DFT results

DFT (LDA) run on Ti₂RuCu₂ (I4/mmm), (110) surface plane finished: electron work function = 4.84 eV
r2SCAN+rVV10 run on PdAs₂ (palladium diarsenide) (Pnnm), no spin finished: E_form = -0.33 eV/atom
DFT (r2SCAN) run on Ba3Mn4Hg2As4 (P-3m1) finished: average volume per atom = 27.4 Å3/atom
DFT-PBEsol run on ScZr₈Co₉Ni₃Sn₉ (P31m) finished: bulk modulus B0 = 147 GPa
PBEsol+DMFT at 300 K with a fixed double counting run on NbC6 (R-3m), double counting: fixed, bands: pbesol, kelvin: 300 finished: spectral weight on magnetic ions normalised to the total at the poorer edge of the DMFT energy gap, assigned 0 if there is no gap or a broad band sets it = 0.00 %
DFT (r2SCAN) run on MnBe (Pm-3m) finished: ρ = 5.24 g/cm3, formation energy with respect to competing phases = 40 meV per atom, atomization energy per atom = 3.65 eV/atom, electronic DOS g(EF) = 0.31 per eV per atom
r2SCAN+U run on NiFe₂O₄ (diiron nickel tetraoxide) (Imma) finished: average volume per atom = 10.5 Å3/atom
DFT (r2SCAN) run on CuGa₂VN₄ (Pc) finished: calculated band gap = 0.68 eV
G0W0@HSE06 with spin-orbit coupling run on Li2AgBi (Pnma), start: HSE06 finished: G0W0 class margin = 0.00 eV, signed inversion gap at the G0W0 level (negative when bands are inverted) = 0.00 eV, lasting inversion energy from one-shot GW = 0.00 eV
r2SCAN+U run on LaCo₂AlO₅ (P6₃/mmc) finished: magnetization M = 0.00 μ_B/atom
DFT (r2SCAN) run on SrScZrN3 (P21/m) finished: ρ = 5.49 g/cm3, formation energy with respect to competing phases = 26 meV per atom, atomization energy per atom = 6.06 eV/atom
DFT (r2SCAN) run on Ag2HfGeO5 (P4/nmm) finished: E_form = -1.81 eV/atom
DFT (r2SCAN) run on NiCu (P-6m2) finished: bulk modulus B0 = 192 GPa
DFT (r2SCAN) run on LaCo₂As₂ (I4/mmm) finished: modulus of elasticity in shear = 55 GPa, elastic modulus (E) = 140 GPa
r2SCAN+rVV10 run on Ag₂TaNbTe₅ (Fmmm) (remark: the magnetic order is undecided) finished: largest local moment = 0.75 μ_B, μ_0M_s = 0.00 T, absolute DOS spin polarization at EF = 0.00 %
hybrid DFT (HSE06) run on SrMnFe₃O₇ (C2) finished: average volume per atom = 12.8 Å3/atom